Simulation summary

- cubic Ag₇In (Fm3̄m), Mg_In, 1 in 4: DFT (PBEsol) electronic DOS in a window of about ±0.4 eV centered on the Fermi energy 0.263 states/eV per atom